- Rh2SiAs in Pmc21: r²SCAN volumetric mass density 8.714 g cm⁻³, mean nearest-neighbour distance 2.406 Å, a-axis lattice constant 3.514 Å, b 6.101 Å, cell parameter along the c axis 5.489 Å, mean Si-site bond distance (CN = 6) 2.487 Å
- Hf3ZrPd4Ge4 in Pm, biaxially strained by -1% in the (001) plane: r²SCAN longest Hf–neighbour distance in the first coordination sphere 3.485 Å, (001) out-of-plane strain 0.786 %
- Zn2GaAl in Pmma: MACE-MPA-0 (machine-learned potential) lowest q = 0 optical phonon frequency ν_opt (minus sign if imaginary) 47.63 1/cm
- Al2InGa5As7Sb in Pm, -0.5% strain applied along the [001] axis: HSEsol calculated band-gap energy 0.37 eV